First-principles data

With B3LYP, we obtain for Ca3SeC3 (P-6m2) a calculated electronic band gap of 2.43 eV.

Calculations on S4Sc4SeTe (Imm2) with DFT-r2SCAN yield a mean atomic volume of 31.9 Å^3/atom.

With DFT (LDA), we obtain for CN2NbV2 (Amm2) a N(E) within ~0.2 eV of EF of 0.586 states/eV per atom.

Calculations on BaPt2Zn4 (I4/mmm) with HSE03 yield a mean atomic volume of 17.8 Å^3/atom.